Calculated properties

Fe$_7$O$_8$ (P-1); r²SCAN+U; number of 3d electrons per iron atom in filled states: 6.0; centre of gravity of the occupied Fe 3d states with respect to the top of the valence band: -4.52 eV; number of 2p electrons per oxygen atom in filled states: 5.2; centre of gravity of the occupied O 2p states with respect to the top of the valence band: -4.31 eV
Mg$_8$Pt$_2$Ga (C2/m); r2SCAN; number of 5d electrons per platinum atom in filled states: 9.5; occupied Pt 5d band center relative to the Fermi level: -3.46 eV; number of 4s electrons per gallium atom in filled states: 1.7; occupied Ga 4s band center relative to the Fermi level: -6.32 eV; number of 4p electrons per gallium atom in filled states: 3.9; occupied Ga 4p band center relative to the Fermi level: -2.31 eV
CsRuTeO6 (Imma); r2SCAN; number of 5p electrons per tellurium atom in filled states: 1.2; centre of gravity of the occupied Te 5p states with respect to the top of the valence band: -6.41 eV; number of 2p electrons per oxygen atom in filled states: 4.9; centre of gravity of the occupied O 2p states with respect to the top of the valence band: -3.26 eV
Zr$_5$Ge$_2$Te$_2$ (Cmce); r2SCAN; number of 4d electrons per zirconium atom in filled states: 3.3; occupied Zr 4d band center relative to the Fermi level: -2.25 eV; number of 4s electrons per germanium atom in filled states: 1.3; occupied Ge 4s band center relative to the Fermi level: -9.41 eV; number of 4p electrons per germanium atom in filled states: 3.0; occupied Ge 4p band center relative to the Fermi level: -3.35 eV
Gd$_2$ReB$_6$ (Pbam); r2SCAN; number of 2p electrons per boron atom in filled states: 2.4; occupied B 2p band center relative to the Fermi level: -3.73 eV
HfGeTe (P4/nmm); r²SCAN+rVV10; number of 5p electrons per tellurium atom in filled states: 4.4; occupied Te 5p band center relative to the Fermi level: -3.28 eV
IrBi4 (I41/a); r²SCAN+rVV10; number of 5d electrons per iridium atom in filled states: 8.2; occupied Ir 5d band center relative to the Fermi level: -2.66 eV; number of 6s electrons per bismuth atom in filled states: 1.9; occupied Bi 6s band center relative to the Fermi level: -10.90 eV; number of 6p electrons per bismuth atom in filled states: 3.0; occupied Bi 6p band center relative to the Fermi level: -3.11 eV
K$_2$ZnGeBr$_6$ (R3); r²SCAN+rVV10; number of 3p electrons per potassium atom in filled states: 6.0; centre of gravity of the occupied K 3p states with respect to the top of the valence band: -12.74 eV; number of 3d electrons per zinc atom in filled states: 10; centre of gravity of the occupied Zn 3d states with respect to the top of the valence band: -6.48 eV; number of 4s electrons per germanium atom in filled states: 1.9; centre of gravity of the occupied Ge 4s states with respect to the top of the valence band: -5.75 eV
PdAg6Zn10 (P-31m); r2SCAN; number of 4d electrons per palladium atom in filled states: 9.6; occupied Pd 4d band center relative to the Fermi level: -2.81 eV; number of 4d electrons per silver atom in filled states: 9.9; occupied Ag 4d band center relative to the Fermi level: -5.41 eV; number of 3d electrons per zinc atom in filled states: 10; occupied Zn 3d band center relative to the Fermi level: -7.65 eV
Sc$_3$Rh$_4$Ga$_2$ (P-3m1); r2SCAN; number of 3d electrons per scandium atom in filled states: 1.8; occupied Sc 3d band center relative to the Fermi level: -2.37 eV; number of 4d electrons per rhodium atom in filled states: 8.4; occupied Rh 4d band center relative to the Fermi level: -2.68 eV; number of 4s electrons per gallium atom in filled states: 1.2; occupied Ga 4s band center relative to the Fermi level: -7.06 eV
Fe$_2$Ti$_3$Sb(PO$_4$)$_6$ (P1); r²SCAN+U; number of 5p electrons per antimony atom in filled states: 1.3; centre of gravity of the occupied Sb 5p states with respect to the top of the valence band: -6.44 eV; number of 3p electrons per phosphorus atom in filled states: 1.0; centre of gravity of the occupied P 3p states with respect to the top of the valence band: -7.35 eV; number of 2p electrons per oxygen atom in filled states: 5.0; centre of gravity of the occupied O 2p states with respect to the top of the valence band: -5.14 eV
ScRhSn (P-62m); r2SCAN; number of 5p electrons per tin atom in filled states: 2.9; occupied Sn 5p band center relative to the Fermi level: -2.99 eV
ThHg$_2$ (P6$_3$/mmc); r2SCAN; number of 6d electrons per thorium atom in filled states: 3.3; occupied Th 6d band center relative to the Fermi level: -2.33 eV; number of 5f electrons per thorium atom in filled states: 0.5; occupied Th 5f band center relative to the Fermi level: -1.61 eV; number of 5d electrons per mercury atom in filled states: 9.8; occupied Hg 5d band center relative to the Fermi level: -7.91 eV
BaCaRh$_2$Ge$_2$ (P4mm); r²SCAN+rVV10; number of 4p electrons per germanium atom in filled states: 3.2; occupied Ge 4p band center relative to the Fermi level: -3.06 eV
Sc2Cr4Co3C3 (C2/c); r2SCAN; number of 2p electrons per carbon atom in filled states: 3.2; occupied C 2p band center relative to the Fermi level: -4.33 eV
Ca$_5$PtGa$_2$ (I4/mcm); r2SCAN; number of 5d electrons per platinum atom in filled states: 9.5; occupied Pt 5d band center relative to the Fermi level: -2.67 eV; number of 4s electrons per gallium atom in filled states: 1.5; occupied Ga 4s band center relative to the Fermi level: -5.92 eV; number of 4p electrons per gallium atom in filled states: 3.1; occupied Ga 4p band center relative to the Fermi level: -1.46 eV
La$_2$NiN (Cmcm); r2SCAN; number of 5d electrons per lanthanum atom in filled states: 1.9; occupied La 5d band center relative to the Fermi level: -2.28 eV; number of 4f electrons per lanthanum atom in filled states: 0.2; occupied La 4f band center relative to the Fermi level: -2.10 eV; number of 3d electrons per nickel atom in filled states: 8.9; occupied Ni 3d band center relative to the Fermi level: -1.95 eV
Sc$_2$Zr$_5$In (Amm2); r2SCAN; number of 3d electrons per scandium atom in filled states: 1.8; occupied Sc 3d band center relative to the Fermi level: -1.07 eV; number of 4d electrons per zirconium atom in filled states: 3.1; occupied Zr 4d band center relative to the Fermi level: -1.16 eV; number of 5s electrons per indium atom in filled states: 1.2; occupied In 5s band center relative to the Fermi level: -5.95 eV
Pd8ZnSe2 (Cm); r2SCAN; number of 4d electrons per palladium atom in filled states: 9.3; occupied Pd 4d band center relative to the Fermi level: -2.66 eV; number of 3d electrons per zinc atom in filled states: 10; occupied Zn 3d band center relative to the Fermi level: -6.89 eV; number of 4p electrons per selenium atom in filled states: 4.2; occupied Se 4p band center relative to the Fermi level: -5.65 eV
C$_{10}$H$_{11}$N$_3$O$_3$ (P-1); r²SCAN+rVV10; number of 2p electrons per nitrogen atom in filled states: 2.9; centre of gravity of the occupied N 2p states with respect to the top of the valence band: -5.05 eV
ZnCrTi(PO$_4$)$_3$ (R3c); r²SCAN+U; number of 3d electrons per zinc atom in filled states: 10; centre of gravity of the occupied Zn 3d states with respect to the top of the valence band: -5.26 eV; number of 3d electrons per chromium atom in filled states: 4.0; centre of gravity of the occupied Cr 3d states with respect to the top of the valence band: -2.30 eV; number of 3d electrons per titanium atom in filled states: 1.9; centre of gravity of the occupied Ti 3d states with respect to the top of the valence band: -4.88 eV
RuRh$_8$ (I4/mmm); r2SCAN; number of 4d electrons per ruthenium atom in filled states: 7.1; occupied Ru 4d band center relative to the Fermi level: -3.31 eV; number of 4d electrons per rhodium atom in filled states: 8.1; occupied Rh 4d band center relative to the Fermi level: -3.17 eV
Ti$_2$Ni$_2$Ir$_2$ZnAl (P-4m2); r2SCAN; number of 3d electrons per zinc atom in filled states: 9.9; occupied Zn 3d band center relative to the Fermi level: -7.49 eV; number of 3p electrons per aluminum atom in filled states: 2.5; occupied Al 3p band center relative to the Fermi level: -4.11 eV
Hf$_2$Mn$_3$Ni (R-3m); r2SCAN; number of 5d electrons per hafnium atom in filled states: 3.2; occupied Hf 5d band center relative to the Fermi level: -2.07 eV; number of 3d electrons per manganese atom in filled states: 5.7; occupied Mn 3d band center relative to the Fermi level: -2.32 eV; number of 3d electrons per nickel atom in filled states: 8.8; occupied Ni 3d band center relative to the Fermi level: -2.40 eV